First-principles data

With r²SCAN shifted to the HSE06 gap, we obtain for ordered Mg0.5Cd0.5O [I-42d] a computed excess of the optical onset over the energy gap of 0.04 eV, an E_onset (direct absorption, α = 10/μm) of 3.32 eV, a direct absorption coefficient at 589 nm of 0.00 per μm and a η_max of an ideal 0.5 μm thick solar cell (direct transitions only) of 8.7 %.